Calculated properties

compound & space group & functional & result \\
\hline
rhombohedral CaLa$_{4}$Al$_{2}$ & No. 166 & r²SCAN & interband ε$_{2}$ at 3 eV 9.6; interband ε$_{2}$ at 5 eV 5.2 \\
Y2N & R-3m & r2SCAN+rVV10 & reflectance at a wavelength of 450 nm 22 %; reflectance at a wavelength of 550 nm 39 %; reflectance at a wavelength of 633 nm 46 %; reflectance at a wavelength of 650 nm 47 % \\